Calculated properties

Task: estimate the DD-RSH-CAM result for argon at an interstitial site in ordered In0.5Al0.5P (P-4m2).
Answer: nearest-neighbour distance d_NN of Ar (neighbour: Al), charge +2 2.51 Å and nearest-neighbour distance d_NN of Ar (neighbour: Al), charge 0 2.58 Å